DFT results

r2SCAN+rVV10 run on Cs3Ca2Cl7 (space group I4/mmm) finished: ρ = 3.04 g/cm³, energy relative to competing phases = 2 meV/atom, cohesive energy (E_coh) = 3.96 eV atom⁻¹
r²SCAN run on Co3Ru (space group Fm-3m) finished: average vacancy-set energy = 1.44 eV
HSE run on spinel Lu2MnS4 finished: computed min. direct gap = 2.65 eV, computed SOC-corrected band gap = 2.63 eV
r²SCAN run on SrHgCd2 (space group Cmcm), interstitial H finished: binding energy Eb of one inserted H atom = -0.13 eV, partial atomic volume of a single added H atom = 8.8 Å3, ΔM_tot of the cell on adding one H atom = 0.00 Bohr magnetons